First-principles data

- monoclinic ZrO2 (P21/c), F on O's site next to Ti on Zr's site, charge 0, spin 1/2, on the O site with 3 Zr at a mean 2.09 Å, about C1 symmetry, nucleus: O with 3 Zr at 2.15 to 2.27 Å and 1 Ti at 2.16 Å, 2.16 Å from the atom with the most spin: DD-PBE0 on HSE06 geometries isotropic ¹⁷O hyperfine coupling a 2.20 MHz, axial ¹⁷O hyperfine coupling b (A∥ = a + 2b) -1.59 MHz, quadrupole coupling eQVzz/h of ¹⁷O -0.85 MHz, net spin on the atom (in its Voronoi cell) 0.009 electrons